Calculations on Ca-doped wurtzite ZnO with Ca on 50% of cation sites (fully relaxed, single Zn24Ca24O48 SQS) with HSE (remark: the same calculation in r2SCAN+rVV10 missed its lab check) yield an optical permittivity perpendicular to c of 3.31 and an optical permittivity along c of 3.32.